DFT results

TASK gives RbCrSe<sub>2</sub>O<sub>8</sub> [P-3] (ferromagnetic alignment) a net spin moment of 0.25 μB per atom.

HSE06 predicts that SrScAg<sub>2</sub>Ga<sub>2</sub> [P-3m1] has a K<sub>0</sub> of 59 GPa.